First-principles data

C₂₉H₂₃OP (Cc) (at 1 gigapascals) was studied in r2SCAN+D3(BJ) (remark: without LO-TO splitting), where its top zone-centre optical mode equals 3235 1/cm.

Within MACE-MPA-0 (machine-learned potential), Zr3Co2Cu (P4/mmm) (remark: without LO-TO splitting) is found to have a top zone-centre optical mode of 172 1/cm.

Within HSE06, TiAg2Al5 (I4/mmm) (remark: without LO-TO splitting) is found to have a top zone-centre optical mode of 333 1/cm.

C7H7N5O2S (P-1) (at 1.5 GPa) was studied in rVV10 (remark: without LO-TO splitting), where its top zone-centre optical mode equals 3457 1/cm.

Within PBEsol, LiCu8 (I4/mmm) (remark: without LO-TO splitting) is found to have a top zone-centre optical mode of 436 1/cm.

SrHfN₂O₈ (P-3) was studied in MACE-MPA-0 (machine-learned potential) (remark: without LO-TO splitting), where its top zone-centre optical mode equals 966 1/cm.

Within PBEsol, RbKCdO₂ (I4mm) (remark: without LO-TO splitting) is found to have a top zone-centre optical mode of 630 1/cm.

Cd₃BeS₂Te₂ (Pm) was studied in MACE-MPA-0 (machine-learned potential) (remark: without LO-TO splitting), where its top zone-centre optical mode equals 419 1/cm.

PbTi2SnO6 (Fm-3m) was studied in SevenNet-l3i5 (machine-learned potential) (remark: without LO-TO splitting), where its top zone-centre optical mode equals 788 1/cm.

Within PET-MAD-S 1.6+D3(BJ) (machine-learned potential), NaCu3ZrSe2S2 (Cmm2) (remark: without LO-TO splitting) is found to have a top zone-centre optical mode of 451 1/cm.

TiTaRh₅Pt (Pmm2) was studied in HSE06 (remark: without LO-TO splitting), where its top zone-centre optical mode equals 247 1/cm.

In₃Ga₂P₄As (I-4m2) was studied in GFN1-xTB (tight binding) (remark: without LO-TO splitting), where its top zone-centre optical mode equals 354 1/cm.

Within N12, AgCu2PTe4 (I-42m) (remark: without LO-TO splitting) is found to have a top zone-centre optical mode of 315 1/cm.

Within PET-OMat-S (machine-learned potential), Nb₄Pd₃PtSi₈ (I-42m) (remark: without LO-TO splitting) is found to have a top zone-centre optical mode of 336 1/cm.

CdScRhPt (F-43m) was studied in HSE06 (remark: without LO-TO splitting), where its top zone-centre optical mode equals 225 1/cm.

Co₇Pb (I4/mmm) was studied in MACE-MPA-0 (machine-learned potential) (remark: without LO-TO splitting), where its top zone-centre optical mode equals 215 1/cm.

Within PET-OMat-S (machine-learned potential), Cu₃NiAl₆ (Amm2) (remark: without LO-TO splitting) is found to have a top zone-centre optical mode of 342 1/cm.

Ba2PbGeO6 (P4/mmm) was studied in SevenNet-l3i5 (machine-learned potential) (remark: without LO-TO splitting), where its top zone-centre optical mode equals 608 1/cm.

Within rev-vdW-DF2, Cu₂MoTe₄ (I-42m) (remark: without LO-TO splitting) is found to have a top zone-centre optical mode of 269 1/cm.

LaMoO₄ (I4₁/amd) was studied in MACE-MPA-0 (machine-learned potential) (remark: without LO-TO splitting), where its top zone-centre optical mode equals 750 1/cm.

ZrCu₆Al (P4/mmm) was studied in PBEsol (remark: without LO-TO splitting), where its top zone-centre optical mode equals 297 1/cm.

Mn₃Co₄Si (I4/mmm) was studied in PET-OMat-S (machine-learned potential) (remark: without LO-TO splitting), where its top zone-centre optical mode equals 338 1/cm.

CaZn2O3 (P3m1) was studied in PBEsol (remark: without LO-TO splitting), where its top zone-centre optical mode equals 584 1/cm.

HfCuPb (P63/mmc) was studied in PET-OMat-S (machine-learned potential) (remark: without LO-TO splitting), where its top zone-centre optical mode equals 170 1/cm.